Simulation summary

Within r2SCAN meta-GGA, one added water molecule (whole or as two hydroxyls) in amorphous In-Zn oxide (In:Zn = 1:5) (charge 0, as two hydroxyls, with O bonded to Zn at 2.03 Å, Zn at 2.07 Å, In at 2.19 Å, and O bonded to Zn at 1.96 Å, Zn at 1.96 Å) (remark: a learned potential made the glass) is found to have a harmonic wavenumber of the highest localised defect vibration (host immobilised) of 3142 cm⁻¹ and a Bader charge averaged over those O atoms of -1.30 e.

substitutional F at the O site in low-density amorphous InGaZnO$_{4}$ (ρ = 5.53 g/cm³) (charge -1, as a fluoride ion, with two electrons trapped near it, with F bonded to Ga at 1.88 Å, Zn at 2.06 Å, In at 2.42 Å) was studied in r2SCAN meta-GGA (remark: a learned potential made the glass; in a larger cell the conduction band may take its electrons), where its harmonic wavenumber of the highest localised defect vibration (host immobilised) equals 436 cm⁻¹ and its Bader charge on that F atom equals -0.81 e.

the N_O defect in a-In-Ga-O (In/Ga = 3/1) (-1 charge state, nitride N coordinated by one Ga (1.91 Å) and three In (2.14, 2.17, 2.21 Å)) was studied in r2SCAN meta-GGA (remark: a learned potential made the glass), where its harmonic wavenumber of the highest localised defect vibration (host immobilised) equals 634 cm⁻¹ and its Bader charge on that N atom equals -1.52 e.

F interstitial in 3:1:2 (In:Ga:Zn) amorphous In-Ga-Zn oxide (-1 charge state, F as fluoride coordinated to two Zn atoms at 2.01 and 2.17 Å) was studied in r2SCAN meta-GGA (remark: a learned potential made the glass), where its harmonic wavenumber of the highest localised defect vibration (host immobilised) equals 320 cm⁻¹ and its Bader charge on that F atom equals -0.82 e.